Ti6Zn2AlIn3 [I4mm] by DFT (r2SCAN) => average DOS within approximately ±0.4 eV of the Fermi level 0.834 states/eV per atom
Ti6WMoC4 [R3m] by SOGGA => average DOS within approximately ±0.4 eV of the Fermi level 0.749 states/eV per atom
AuAgSn4 [P4/mmm] by hybrid DFT (HSE06) => average DOS within approximately ±0.4 eV of the Fermi level 0.407 states/eV per atom
LaCo3Al2 [P6/mmm] by DFT (PBEsol) => average DOS within approximately ±0.4 eV of the Fermi level 1.095 states/eV per atom, spin polarisation in the vicinity of the Fermi level -26.05 %, frequency of the highest optical mode at Γ in the computed cell 413.6 1/cm, maximum local spin moment 0.289 Bohr magnetons